crystal & symmetry & case & functional & remark & electron effective mass [m_e] & experiment \\
\hline
C$_{22}$H$_{15}$F$_2$O$_6$P & #1 & - & rVV10 & doubtful & 6.74 & - \\
CaClI & C2/m & - & r2SCAN+D3(BJ) & doubtful & 0.80 & - \\
InAl$_2$P$_3$ & #12 & at p = 1.5 GPa & GGA-PBEsol & doubtful & 0.21 & - \\
Pb$_2$Sn$_2$HgS$_5$ & #8 & - & SCAN+rVV10 & - & 0.31 & - \\
Ga$_4$Al$_3$P$_6$As & #160 & under biaxial strain of -1% in the (10-10) plane & GGA-PBEsol & - & 0.36 & - \\
C$_5$H$_5$NO$_3$S & #14 & at p = 4 GPa & r2SCAN+D3(BJ) & - & 1.70 & - \\
scheelite gadolinium arsenate & - & constrained to the GdTaO$_4$ lattice & GGA-PBEsol & - & 3.98 & - \\
C2N2S & Pbca & +1% biaxial strain in the (100) plane & HSE06+D3(BJ) & - & 1.57 & - \\
chalcopyrite magnesium germanium arsenide & - & - & GLLB-SC & - & 0.11 & - \\
CsAlTe2 & Immm & - & GGA-PBEsol & - & 0.48 & - \\
Cs$_2$CuAuCl$_2$Br$_4$ & #139 & - & DFT-LDA & - & 0.50 & - \\
PbTi$_2$SnO$_6$ & #38 & uniaxial strain ε = -1% along [100] & GGA-PBEsol & doubtful & 1.11 & - \\
Sr3Al3Ge2TaO14 & P321 & on the lattice of Sr3Ga3Ge2TaO14 & r2SCAN-L & - & 0.47 & - \\
Li$_2$PbF$_6$ (lithium hexafluoroplumbate) & #162 & - & BLYP & - & 0.87 & - \\
C$_6$H$_9$N$_3$S$_2$ & #4 & under biaxial strain of -3% in the (001) plane & HSE06+D3(BJ) & doubtful: the cell isn't fully relaxed & 1.66 & - \\
R-niobium(V) oxide & - & under biaxial strain of +2% in the (010) plane & LAK & - & 0.77 & Nb2O5 (α): electron mass 4 m_e (oxygen-deficient, n-type, Seebeck effect) \\